First-principles data

Q: What does rSCAN give for tetragonal GaAl2P2Sb (space group I-4m2) (uniaxial strain ∥ [001]: -1.2%)?
A: The energy relative to the unstrained structure is 0.871 meV atom⁻¹ and the longitudinal stress in uniaxial tension (+) or compression (−) is -0.994 GPa.